[HSE06 on r2SCAN geometries] amorphous InGaZnO4 with a low mass density of 4.75 g cm⁻³, O atom (bonded to 2 In and 1 Ga at 1.88 to 2.19 Å), defect-free, quenched sample 4 (remark: such values missed their lab check; a learned potential made the glass): ¹⁷O quadrupole coupling C_Q (eQV_zz/h) = 4.95 MHz